trigonal Ga3Al2SbN3As3(10-10) (P31m, trigonal), 15.4 Å thin film | LDA (remark: doubtful: it includes the strain energy of another functional's geometry) | surface energy -0.36 J/m2